DFT results

AlMe2Cl adsorbed on α-cristobalite SiO2(101) with 4.9 OCH3 per nm², coverage 0.61 per nm², intact by RPA+rSE@PBEsol//r²SCAN+rVV10 (remark: not checked against measurements; distant slab atoms move, so it may depend on the cell's size; counts from the monomer, though the vapour can be largely dimers; at best metastable, as a reacted form is lower in r2SCAN+rVV10) -> adsorption energy (negative if bound) -1.24 eV